Simulation summary

HISS predicts that RhPt<sub>2</sub>Cu<sub>4</sub>Ni [I4/mmm] (remark: doubtful: it includes the strain energy of another functional's geometry) has an energy of mixing from RhPt2Cu5 and RhPt2Ni5 in the I4/mmm structure of 132.8 meV/atom.
HSE predicts that RhPt<sub>2</sub>CuNi<sub>4</sub> [I4/mmm] (remark: doubtful: it includes the strain energy of another functional's geometry) has an energy of mixing from RhPt2Cu5 and RhPt2Ni5 in the I4/mmm structure of 13.22 meV/atom.